DFT results

r2SCAN-D4/SMD//B3LYP-D4 predicts that the Ga–P oxidation reaction between HO₂⁻ and the Ga(OH)₂(H₂O)–PH₂ molecular cluster model of GaP in aqueous solution (3 further explicit waters, etchant at 1 mol/L, multistep oxidation) (remark: this method missed its lab check; includes the metal's uptake of water; the metal may hold too few waters) has a Gibbs free energy of the product complex relative to the separated reactants at 25 °C of -390.6 kJ mol⁻¹.
ωB97M-V/SMD//B3LYP-D4 gives the cleavage of the Al–N bond by aqueous HF₂⁻ in the Al(OH)₂(H₂O)-NHAl(OH)₂(H₂O) cluster model of AlN (3 further explicit waters, etchant at 1 mol/L, a path on which the metal first binds the new group) (remark: this method missed its lab check; includes the metal's uptake of water; the metal may hold too few waters; forms with a further bridge, which can be much lower, were left out) a Gibbs free energy of the product complex relative to the separated reactants at 25 °C of -104.1 kJ mol⁻¹.